Si(110), with one H on each top Si atom, reaction Si-H* + Ge2H6 → Si-GeH2(GeH3)* + H2, 1.25 nm² cell, gas at 10 Pa by transition-state theory on optB88-vdW//r²SCAN+rVV10 (remark: r2SCAN+rVV10 missed its lab check on sticking probabilities; a lower path may exist; with estimated vibrations) => common logarithm of the forward reaction rate coefficient (per second, from the adsorbed state) at 250 °C -11.1